First-principles data

Within PBEsol, cobalt on the nickel site (CoNi) (site 3 of 3) in La2Ni3P4 [P-4m2] (substitution level 1/12) is found to have an energy of substitution of 0.32 eV. Mg3PdAl3Ge2 [P-62m] was studied in r2SCAN+rVV10, where its mean density of states in a window of roughly ±0.2 eV centred on EF equals 0.180 states/eV per atom.